Calculated properties

Task: estimate the DFT-r2SCAN result for a tetragonal SrTiO$_3$(100) slab (I4/mcm).
Answer: γ$_{surf}$ 1.18 J m-2

Q: What does a learned potential, on a structure that the potential relaxed and DFT didn't give for Hf9AlSi4 (Fmmm)?
A: The formation energy from a machine-learning potential on its own relaxed structure without DFT relaxation is -0.691 eV atom⁻¹ and the MLIP energy above competing phases (MLIP-relaxed structure, no DFT relaxation) is 36 meV/atom.

Task: estimate the the study of a defect in HSE06 (with r²SCAN's lattice and size correction) result for an interstitial hydrogen atom (H$_\text{i}$) in Rb$_2$Pd$_3$S$_4$ (Fmmm).
Answer: depth of the defect donor level from the conduction band edge (HSE06 hybrid functional) 0.84 eV, HSE06 defect acceptor level above the VBM 2.03 eV, HSE06 energy separation between the deepest defect level and the nearest band edge 0.84 eV and HSE06 defect formation energy of interstitial hydrogen in the +1 charge state (Fermi level at the VBM, H$_2$ gas reservoir) 0.47 eV

Task: estimate the DFT-r2SCAN result for a TaW$_2$Pd(001) slab (P4/nmm) (remark: on (001), next to Pd).
Answer: r2SCAN final-state (FS) energy of H$_2$O split into neighbouring adsorbates -0.46 eV

Task: estimate the DFT-r2SCAN result for a Rh$_2$SiAs(101) slab (Pmn2$_1$) (slab: large).
Answer: E$_{ad}$ of H using r²SCAN -0.63 eV, E$_{ad}$ of S using r²SCAN -0.94 eV and r2SCAN-calculated ΔΔE_ads(H − S) 0.31 eV

Task: estimate the r²SCAN+rVV10 result for a Tl$_2$O(10$\bar{1}$3) slab (P$\bar{3}$m1).
Answer: γ$_{surf}$ 0.36 J m-2

Task: estimate the DFT-r2SCAN result for FeIr (Pm-3m).
Answer: shear modulus of elasticity 97 GPa and modulus of elasticity in tension 259 GPa

Task: estimate the DFT-r2SCAN result for LaNiZn (Pnma).
Answer: shear modulus of elasticity 17 GPa and modulus of elasticity in tension 47 GPa

Q: What does r²SCAN+rVV10 give for AgBi$_2$Te$_4$ (C2/m)?
A: The net magnetic moment μ is 0.00 μB per atom.

Q: What does rev-vdW-DF2 give for WTeSe (P31c)?
A: The E$_{form}$ is -0.26 eV atom⁻¹.

Task: estimate the DFT-r2SCAN result for NdCu₃Ru₄O₁₂ (Im-3).
Answer: ρ 7.46 g/cc, energy above the convex hull of competing phases 14 meV/atom and DOS at E$_F$ 0.37 per eV per atom

Task: estimate the DFT-r2SCAN result for NbOsSb (P$\bar{6}$2m).
Answer: average volume per atom 18.0 Å³ per atom

Q: What does DFT-r2SCAN give for a Hf$_2$TaOs(311) slab (Fm$\bar{3}$m)?
A: The γ$_{surf}$ is 2.05 J m-2.

Task: estimate the DFT-r2SCAN result for the (010) surface of Co2NiSn3 (Cmmm).
Answer: γ$_{surf}$ 1.13 J m-2

Q: What does DFT-r2SCAN give for a BaCuGe(10$\bar{1}$3) slab (P6$_3$/mmc)?
A: The γ$_{surf}$ is 0.68 J m-2.

Task: estimate the DFT-r2SCAN result for Ba$_2$Ta$_7$O$_8$NS (P4/nmm).
Answer: ρ 10.33 g/cc, energy above the convex hull of competing phases 98 meV/atom, energy of cohesion 7.10 eV atom⁻¹ and DOS at E$_F$ 0.14 per eV per atom

Task: estimate the DFT-HSE06 result for Y$_2$NiSiCl$_2$ (P3m1).
Answer: calculated band gap 0.00 eV

Task: estimate the DFT-r2SCAN result for the (211) surface of Ni3InN (Pm-3m) (no spin).
Answer: γ$_{surf}$ 1.51 J m-2

Task: estimate the r²SCAN+rVV10 result for wurtzite AlAs.
Answer: E$_{form}$ -0.60 eV atom⁻¹
Experimentally, AlAs (cubic, F-43m) has a formation enthalpy of -116.3 kJ/mol (298 K).

Task: estimate the DFT-r2SCAN result for Li$_3$Mg$_{22}$TiGe$_{13}$ (R3).
Answer: ρ 3.12 g/cc, energy above the convex hull of competing phases 27 meV/atom, energy of cohesion 2.85 eV atom⁻¹ and DOS at E$_F$ 0.25 per eV per atom

Q: What does r²SCAN+rVV10 give for Hf$_2$CI$_2$ (P$\bar{3}$c1)?
A: The energy cost of exfoliation per unit area (ΔE$_{exf}$) is 17.9 meV/Å².

Q: What does DFT-r2SCAN give for RhIrIn$_6$ (Cmmm)?
A: The net magnetic moment μ is 0.00 μB per atom.

Q: What does r²SCAN+rVV10 give for CsZr$_6$GaSi$_9$Te$_2$ (Pmm2)?
A: The ρ is 5.56 g/cc, the energy of cohesion is 5.42 eV atom⁻¹ and the DOS at E$_F$ is 0.179 per eV per atom.

Q: What does DFT-r2SCAN give for an interstitial hydrogen atom (H$_\text{i}$) in MgAl$_2$N$_2$ (R$\bar{3}$m) (remark: may include the filling of a band)?
A: The H binding energy (one added atom) is -0.67 eV.